First-principles data

## amorphous-phase In2O3, In atom (bonded to 6 O; 3.61 Å from the defect) at an O vacancy (charge +2; the missing O was bonded to 3 In; nearest metals In at 2.5 Å, In at 2.9 Å, In at 3.2 Å, In at 3.6 Å and In at 3.8 Å)
LAK on r²SCAN geometries results
remark: such values missed their lab check, which had only other elements; a learned potential made the glass; includes a lasting rearrangement of the glass; the sign means little, as η is near 1
quadrupole coupling C_Q of ¹¹⁵In: -146 MHz